First-principles data

| Crystal | System | Functional | Remark | Mean energy of the lowest majority-spin Ce f level in the conduction band (above the valence band edge) [eV] | Bottom of the lowest majority-spin Ce f level in the conduction band (above the valence band edge) [eV] | Top of the lowest majority-spin Ce f level in the conduction band (above the valence band edge) [eV] | Filling of the lowest majority-spin Ce f level in the conduction band [%] | Share on Ce of the lowest majority-spin Ce f level in the conduction band [%] |
|---|---|---|---|---|---|---|---|---|
| In2O3 (Ia-3) with Ce on 3.12% of the In sites (9.5×10²⁰ cm⁻³) | periodic array of neutral dopants, site beside 6 O, at the undoped r2SCAN lattice, site symmetry 2, no spin-orbit coupling | TASK on r2SCAN geometries | not checked against measurements; another form is close in energy, and other methods may prefer it; dopant states pin the Fermi level, so the carrier count is an estimate | 3.37 | 3.32 | 3.38 | 57 | 96 |
| R3m InGaZnO4 with 11.1% of the Zn atoms replaced by Ce (1.4×10²¹ cm⁻³) | crystalline, separate Ga and Zn layers, periodic dopants (q = 0), undoped r2SCAN cell, w/o SOC | LAK on r2SCAN geometries | not checked against measurements | 3.28 | 3.28 | 3.28 | 95 | 98 |